{"compound": "hafnium molybdenum nitride (HfMoN2)", "space_group": "#174", "method": "PBEsol+DMFT", "largest lasting moment of a d shell in the paramagnet [μB]": 0.092, "largest instantaneous moment of a d shell [μB]": 1.739, "mass enhancement of the quasiparticles": 1.102}
{"compound": "Ta2Nb2Fe intermetallic", "space_group": "#139", "method": "PBEsol+DMFT", "largest lasting moment of a d shell in the paramagnet [μB]": 0.558, "largest instantaneous moment of a d shell [μB]": 1.843, "mass enhancement of the quasiparticles": 1.404}
{"compound": "cobalt boride (CoB)", "space_group": "#62", "method": "PBEsol+DMFT", "largest lasting moment of a d shell in the paramagnet [μB]": 0.031, "largest instantaneous moment of a d shell [μB]": 1.404, "mass enhancement of the quasiparticles": 1.287}
{"compound": "NiCN2", "space_group": "#166", "system": "biaxially strained by -1.5% in the (0001) plane", "method": "PBEsol+DMFT", "largest lasting moment of a d shell in the paramagnet [μB]": 1.775, "largest instantaneous moment of a d shell [μB]": 1.841}